Computed values

Formula	Case	Method	Remark	Result
GaN(10-10), with one OH on each top Ga and one H on each top N	band of the bend of NH bonded to three Ga (the higher in wavenumber of 2 such; 10 modes per cell), 1.0 nm² cell	PBEsol	-	harmonic wavenumber (intensity-weighted mean) 956 cm-1
H-covered Si(001)-2×1	band of the rock of BH2 bonded to two Ge (one mode per cell) at the reacting site after the step BH3(g) + H* → BH2* + H2(g) (at a surface Ge atom next to Ge), 2.4 nm² cell	rev-vdW-DF2	the product may have lower forms	harmonic wavenumber 583 cm-1